DFT results

| Compound | Space group | System | lab value | Method | Remark | Result |
|---|---|---|---|---|---|---|
| orthorhombic Sc3TaN4 (scandium tantalum nitride) | Cmmm | - | - | DFT (r2SCAN) | - | calculated band gap 0.00 eV |
| arsenopyrite-type FeAsTe | - | temperature: 300, mass of: Fe, mass: 101.1 | - | Boltzmann equation in the hybrid HSE06, with Fe's mass set to 101.1 | - | mean lattice thermal conductivity at 300 K by the Boltzmann equation in HSE06, with one element's mass changed 23.47 W/(m K); lattice thermal conductivity in its best direction at 300 K by the Boltzmann equation in HSE06, with one element's mass changed 25.29 W/(m K); lattice thermal conductivity in its worst direction at 300 K by the Boltzmann equation in HSE06, with one element's mass changed 20.92 W/(m K); ratio of the best direction's lattice thermal conductivity to the worst's at 300 K by the Boltzmann equation in HSE06, with one element's mass changed 1.21; mean lattice thermal conductivity with one isotope of each element at 300 K by the Boltzmann equation in HSE06, with one element's mass changed 25.32 W/(m K); mean width of the phonons, as a share of their frequency, at 300 K by the Boltzmann equation in HSE06, with one element's mass changed 0.19 % |
| ScZrCoSi2 | C2/m | - | - | DFT (r2SCAN) | - | mean ε2 of the transitions between bands from 800 to 2500 nm 28.4; mean absorption of a small sphere in water from 700 to 1350 nm 5.3 μm² per μm³; mean absorption of a small sphere in water from 400 to 700 nm 13.8 μm² per μm³ |
| Sr3Sn5 | Cmcm | - | - | DFT (r2SCAN) | - | net moment 0.00 μB/atom |
| (112) tetragonal Hf2ZrGeO8 surface | I-42m | - | - | DFT (r2SCAN) | - | surface energy 1.59 J/m2 |
| LiCaP | Pnma | (102) surface | - | r2SCAN+U | - | surface energy 0.91 J/m2 |
| tetragonal Hf4MoN4 (hafnium molybdenum nitride) | I4/m | - | - | DFT (r2SCAN) | - | density 12.96 g/cm³; energy above competing phases 150 meV/atom; cohesive energy 7.15 eV/atom; states at Fermi level 0.14 per eV per atom |
| CuCdAlTe3 | Cc | - | - | DFT (r2SCAN) | - | bulk modulus 49 GPa |
| Bi2Cu5B4O14 | P-1 | - | - | Boltzmann equation in r2SCAN+U | without scattering by spins | ratio of the lattice thermal conductivity in r2SCAN+U at 300 K in the best direction to that in the worst 1.92; lattice thermal conductivity in r2SCAN+U at 300 K in the worst direction 1.27 W/(m K); mean lattice thermal conductivity at 300 K by the Boltzmann equation in r2SCAN+U 1.82 W/(m K) |
| orthorhombic WMo intermetallic | Cmmm | - | - | DFT (r2SCAN) | - | density 14.73 g/cm³; energy above competing phases 6 meV/atom; cohesive energy 6.80 eV/atom; states at Fermi level 0.46 per eV per atom |
| monoclinic Ra8In8O19 (radium indium oxide) | Cm | - | - | Boltzmann equation in r2SCAN | - | share of the lattice thermal conductivity that is tunnelling between modes at 300 K by the Boltzmann equation in r2SCAN 27.12 %; ratio of the best direction's lattice thermal conductivity to the worst's at 300 K by the Boltzmann equation in r2SCAN 1.53; lattice thermal conductivity in its worst direction at 300 K by the Boltzmann equation in r2SCAN 1.19 W/(m K); mean width of the phonons, as a share of their frequency, at 300 K by the Boltzmann equation in r2SCAN 4.32 %; mean lattice thermal conductivity in r2SCAN at 300 K 1.5 W/(m K) |
| Y2Ge5 | Pmmn | - | - | DFT (PBEsol) | - | density 6.33 g/cm³; energy above competing phases 5 meV/atom; states at Fermi level 0.37 per eV per atom |
| monoclinic YHfF7 (yttrium hafnium fluoride) | P21 | - | - | DFT (r2SCAN) | - | electronic permittivity by r2SCAN 2.20 |
| orthorhombic Cu2NiTeO6 | I212121 | - | - | Slack's formula on r2SCAN+U's elastic constants | - | lattice thermal conductivity at 300 K by Slack's formula 2.4 W/(m K) |
| orthorhombic CePtGa4 intermetallic | Cmcm | - | - | DFT (r2SCAN) | - | shear modulus 47 GPa; Young's modulus 121 GPa |
| tetragonal Ga4GeSb2Te | I-42m | - | - | r2SCAN's bands fitted to HSE06's (with spin-orbit coupling) | - | band gap of the bands used, in HSE06 with spin-orbit coupling 0.74 eV |
| namansilite (NaMnSi2O6) | - | - | - | r2SCAN+U | - | free path beyond which half of the heat is carried at 300 K by the Boltzmann equation in r2SCAN+U 37.1 nm; share of the heat-carrying phonons' scattering that is by four-phonon collisions at 300 K by the Boltzmann equation in r2SCAN+U 9.3 %; share of the lattice thermal conductivity in r2SCAN+U at 300 K that is left in grains of 50 nm 59.6 % |
| trigonal Y2ScN3 (yttrium scandium nitride) | P-3m1 | - | - | DFT (r2SCAN) | - | electronic permittivity by r2SCAN 9.93 |
| tetragonal MgBeS2 (magnesium beryllium sulfide) | I-42d | - | - | r2SCAN+rVV10 | - | net moment 0.00 μB/atom |
| monoclinic Sr2Cu2ThSe5 (strontium copper thorium selenide) | C2/m | - | - | r2SCAN+rVV10 | - | shear modulus 26 GPa; Young's modulus 67 GPa |
| InGeTe2 | R-3m | - | - | r2SCAN+rVV10 | - | volume 27.8 Å³/atom |
| CaB2C6 | Fmm2 | (010) surface | - | DFT (r2SCAN) | may be polar | surface energy 1.09 J/m2 |
| Pd4GaSn | Pmn21 | - | - | OFR2 | - | density 10.96 g/cm³; states at Fermi level 0.22 per eV per atom |
| ReNi2 | Immm | (110) surface, no spin | - | DFT (r2SCAN) | - | work function 5.24 eV |
| cubic HfTi3N4 (hafnium titanium nitride) | Pm-3m | (100)-oriented surface | - | DFT (r2SCAN) | - | surface energy 1.51 J/m2 |
| α-manganese arsenide | P63/mmc | - | saturation moment per atom 1.7 μB (NiAs type, 0 K) | DFT (r2SCAN) | - | net moment 1.83 μB/atom |
| tetragonal Sr2Ca2Bi2O (strontium calcium bismuth oxide) | I4/mmm | - | - | DFT (r2SCAN) | - | density 5.70 g/cm³; energy above competing phases -54 meV/atom; cohesive energy 3.94 eV/atom |
| orthorhombic Mg2Ga4Si5O18 | Cccm | - | - | DFT (r2SCAN) | - | net moment 0.00 μB/atom |
| rhombohedral CdSn2As2 (cadmium tin arsenide) | R-3m | - | - | DFT (r2SCAN) | - | shear modulus 23 GPa; Young's modulus 61 GPa |
| Ba2CrNbO6 | P63/mmc | - | - | r2SCAN+U | - | bulk modulus 149 GPa |
| tetragonal CuAlSnSe4 (copper aluminum tin selenide) | I-4 | - | - | r2SCAN+rVV10 | - | density 5.07 g/cm³; energy above competing phases 11 meV/atom; cohesive energy 3.76 eV/atom |
| orthorhombic BeB2C2 | Pmmn | - | - | DFT (r2SCAN) | - | energy of formation -0.15 eV/atom |